{"formula": "Al₄Co₄Rh₂Ru₂TiTa₃", "sg": "Fmm2", "xc": "DFT-PBEsol", "mean distance from Ta to its 8 nearest neighbours [Å]": 2.604}
{"formula": "PdNb₃Ti₄", "sg": "Pmmm", "case": "neutral Pd antisite on the Nb site (site 1 of 2), supercell size: 32 atoms", "xc": "r2SCAN+D3(BJ)", "density of states within about 0.4 eV of the Fermi level [states/eV per atom]": 1.308}
{"formula": "TlGeSbBr₆", "sg": "P312", "xc": "N12", "hole mass (harmonic mean over directions) [m_e]": 0.667}
{"formula": "Ta2NbCN2", "sg": "P3m1", "case": "O substituting for N (next to 6 Ta), 1 in 8", "xc": "DFT (r2SCAN)", "density of states within about 0.4 eV of the Fermi level [states/eV per atom]": 0.340}
{"formula": "dipotassium hexabromoosmate (K₂OsBr₆)", "sg": "C2/m", "case": "(001) facet, slab thickness = 11.9 Å", "xc": "optPBE-vdW", "remark": "doubtful: it includes the strain energy of another functional's geometry", "surface energy [J/m²]": 0.18}
{"formula": "PdCd", "sg": "P4/mmm", "case": "(110) surface, 8.5 Å film", "xc": "DFT (r2SCAN)", "mean distance to the nearest neighbour [Å]": 2.792, "distance between the film's outermost nuclei [Å]": 6.708, "shortest distance between two atoms [Å]": 2.745}
{"formula": "Ca4Pd2N", "sg": "I4/mmm", "case": "neutral O interstitial, 35-atom cell, from the pure elements", "xc": "DFT-PBEsol", "formation energy [eV]": -3.69}
{"formula": "ScNaAs₂O₇", "sg": "C2", "xc": "hybrid DFT (HSE06)", "mean distance from As to its 4 nearest neighbours [Å]": 1.691}
{"formula": "RhInNa₂Se₄", "sg": "P2/m", "xc": "hybrid DFT (HSE06)", "density [g/cm³]": 5.416, "mean distance to the nearest neighbour [Å]": 2.677, "mean distance from Rh to its 6 nearest neighbours [Å]": 2.538, "mean distance from In to its 6 nearest neighbours [Å]": 2.729}
{"formula": "SnGeSe₃", "sg": "P2₁/c", "xc": "r2SCAN+rVV10", "mean distance from Se to its nearest neighbour [Å]": 2.366}
{"formula": "AlPtSc", "sg": "Pnma", "xc": "rSCAN", "density of states within about 0.4 eV of the Fermi level [states/eV per atom]": 0.483}
{"formula": "Ca₄S₃(112̄0) slab", "sg": "R3̄m", "case": "slab thickness = 9.9 Å", "xc": "HSEsol", "remark": "doubtful: it includes the strain energy of another functional's geometry", "surface energy [J/m²]": 0.89}
{"formula": "VTi₄Ge₃", "sg": "I4/mcm", "xc": "DFT-PBEsol", "density of states within about 0.4 eV of the Fermi level [states/eV per atom]": 0.876}
{"formula": "TiTaP₂", "sg": "Pc", "xc": "DFT-PBEsol", "volume [Å³ per atom]": 15.3}
{"formula": "L12 Ru₃Nb", "sg": "Pm3̄m", "case": "Hf incorporated on the Nb sublattice, 1 in every 8 substituted", "xc": "HISS", "density of states within about 0.4 eV of the Fermi level [states/eV per atom]": 0.806}
{"formula": "ZrHf₄C₂N₃(110) slab", "sg": "C2/m", "case": "slab thickness = 9.1 Å", "xc": "TM", "remark": "doubtful: it includes the strain energy of another functional's geometry", "surface energy [J/m²]": 3.56}
{"formula": "PdRhLa₄", "sg": "P4/mcc", "case": "neutral vacancy on the La sublattice, supercell size: 24 atoms", "xc": "DFT (r2SCAN)", "mean outward shift of the defect site's first shell of neighbours [Å]": 0.184, "largest shift of a host atom [Å]": 0.957}
{"formula": "AuCuSeS3", "sg": "P21/m", "case": "(001) surface, 22.9 Å film", "xc": "HSE03+SOC", "remark": "doubtful: it includes the strain energy of another functional's geometry", "surface energy [J/m²]": 0.15}
{"formula": "NiFeTi₄", "case": "slab model of the (110) surface, ~8 Å thick, outermost Fe replaced by Cu", "xc": "DFT (r2SCAN)", "density of states within about 0.2 eV of the Fermi level [states/eV per atom]": 0.949}
{"formula": "InZrSb₂", "sg": "Amm2", "case": "neutral Zr antisite on the Sb site (5-fold site), relative to the pure elements, supercell of 24 atoms", "xc": "hybrid DFT (HSE06)", "remark": "doubtful: it includes the strain energy of another functional's geometry", "formation energy [eV]": 1.98}
{"formula": "TaCu4Zn5", "sg": "P4/mmm", "case": "neutral Cu-on-Zn antisite (site 1 of 3), 40-atom cell, from the pure elements", "xc": "BEEF-vdW", "remark": "doubtful: it includes the strain energy of another functional's geometry", "formation energy [eV]": 0.03}
{"formula": "RuVTa₆", "sg": "I4/mmm", "case": "W incorporated on the vanadium sublattice, 1 in every 4 substituted", "xc": "hybrid DFT (HSE06)", "density of states within about 0.4 eV of the Fermi level [states/eV per atom]": 0.715}
{"formula": "InGa2AlO6", "sg": "R-3", "case": "(11-20) surface, 7.8 Å film", "xc": "DFT (r2SCAN)", "calculated band gap [eV]": 2.70}
{"formula": "CrO2F2", "sg": "P21/c", "xc": "PBE0", "remark": "doubtful: a label or description may not fit the structure that was computed", "calculated widest gap near the Fermi level [eV]": 5.203, "calculated gap between filled and empty levels [eV]": 5.203}
{"formula": "AuRhAg₂", "sg": "Cmmm", "xc": "HISS", "magnetic moment [μB per atom]": 0.33}
{"formula": "Y3Se2", "sg": "R-3c", "case": "(10-11) surface, 8.5 Å film", "xc": "r2SCAN+D3(BJ)-ATM", "work function [eV]": 3.04}
{"formula": "Zr₈CN₂(010) slab", "sg": "C2/m", "case": "slab thickness = 7.7 Å", "xc": "DFT-PBEsol", "work function [eV]": 3.10}
{"formula": "Rh₂SrAs₂", "sg": "P2₁/c", "xc": "N12", "density of states within about 0.4 eV of the Fermi level [states/eV per atom]": 0.460}
{"formula": "HfWN", "sg": "P3m1", "case": "(11-20) surface, 4.7 Å film", "xc": "HSE12s+SOC", "density of states within about 0.2 eV of the Fermi level [states/eV per atom]": 0.332}
{"formula": "wolframite-type nickel(II) molybdate", "sg": "P2/c", "case": "Rh incorporated on the Ni sublattice, 1 in every 4 substituted", "xc": "DFT (r2SCAN)", "remark": "not the ground state", "lattice constant a [Å]": 4.564, "lattice constant b [Å]": 5.659, "lattice constant c [Å]": 4.900, "mean distance from the doped site to its 6 nearest neighbours [Å]": 2.033, "change in volume per atom [%]": 0.576}
{"formula": "copper(II) metasilicate (CuSiO₃)", "sg": "Pmma", "xc": "DFT (r2SCAN)", "remark": "not the ground state", "largest spin moment on one atom [μB]": 0.695}
{"formula": "PtHgCl₆", "sg": "C2/m", "xc": "PET-OMat-S+D3(BJ) (machine-learned potential)", "bulk modulus [GPa]": 21}